Computed values

crystal & space group & system & method & result \\
\hline
BiSc3O6 & R3 & - & GGA-PBE & average volume per atom 12.9 Å3/atom \\
Fe2PtPdNi4 & Pmmm & - & GGA-PBEsol & average volume per atom 11.9 Å3/atom \\
Cd5S4Se & Cm & +3% biaxial strain in the (010) plane, other dimensions held & r²SCAN & theoretical minimum vertical band gap 1.130 eV \\
KBiS2 (potassium bismuth disulfide) & Imma & - & MACE-MPA-0+D3(BJ) (machine-learned potential) & enthalpy of formation -0.83 eV atom⁻¹ \\